Computed values

Task: estimate the r2SCAN result for Sc2Mg3Al3 (No. 187).
Answer: product of resistivity and electron mean free path along the least favourable axis 19.0 ×10⁻¹⁶ Ω m²